Simulation summary

Ba4Nb2O9 (P63/m); r2SCAN+D3(BJ); cell volume per atom: 17.5 Å³ per atom
Al$_{3}$Ga$_{2}$PSb$_{4}$ (R3m); PBEsol; cell volume per atom: 27.0 Å³ per atom
FeRuBaS$_{6}$ (P$\bar{6}$m2); r2SCAN; cell volume per atom: 22.6 Å³ per atom
Cu$_{2}$BaO$_{2}$ (I4$_{1}$/amd), at 3 GPa; B3LYP; calculated min. direct gap: 3.213 eV
Sc$_{2}$SbTe (P4/mmm); PBEsol; cell volume per atom: 24.4 Å³ per atom
ZrVAs (Fmmm); PET-MAD-S 1.6 (machine-learned potential); cell volume per atom: 16.7 Å³ per atom
AlB2-type hafnium diboride (P6/mmm); HSE06 (remark: doubtful: it includes the strain energy of another functional's geometry); formation energy from the elements: -1.09 eV atom⁻¹ [expt.: formation enthalpy = -80 kcal/mol, or -1.16 eV/atom (298 K)]
TiTeS (Cm); LDA (remark: doubtful: it includes the strain energy of another functional's geometry); formation energy from the elements: -0.95 eV atom⁻¹